Simulation summary

r²SCAN predicts that a (101)-oriented surface of Fe₄Tm₃Ge₄ in Immm (terminated by half a plane of Tm, with Tm and Ge beneath) (remark: 4f moments left out) has a moment within spheres of topmost atoms (Fe) of 2.85 μB.

r²SCAN gives a (101)-oriented surface of Al₄FeMn in P4/mmm (terminated by 2 Al, with MnFe beneath) a moment within spheres of topmost atoms (Mn) of 3.64 μB.

r2SCAN+U gives a (110)-oriented surface of V₂Ni₂SrO₈ in I4₁cd (terminated by half a plane of O, with O (out of NiV₂O₄), NiV₂O₃ (out of NiV₂O₄), half a plane of O, O, Sr₂Ni₂O₂, O and 2 O beneath) a moment within spheres of topmost atoms (Ni) of 1.61 μB.

r²SCAN gives a (101̄1)-oriented surface of IrRu₂Ba₃O₉ in R3̄m (terminated by half a plane of BaO, with Ba beneath) a moment within spheres of topmost atoms (Ru) of 1.02 μB.

r2SCAN+rVV10 gives a (401̄)-oriented surface of Ta₂MnSe₆ in C2/m (Se-terminated, with Ta beneath) a moment within spheres of topmost atoms (Mn) of 4.21 μB.

r²SCAN gives a (0001)-oriented surface of AgEuP in P6₃/mmc (terminated by half a plane of Eu, with AgP beneath) a moment within spheres of topmost atoms (Eu) of 6.91 μB.

r²SCAN gives a (110)-oriented surface of L21 GaNbCo₂ (GaNbCo2-terminated, with GaNbCo2 beneath) a moment within spheres of topmost atoms (Co) of 1.00 μB.

r²SCAN predicts that a (001)-oriented surface of OsNd₂NaO₆ in P2₁/c (terminated by half a plane of Nd, with O, O, O, NaOs, O, O, O, 2 Nd and O beneath) (remark: 4f moments left out) has a moment within spheres of topmost atoms (Os) of 1.31 μB.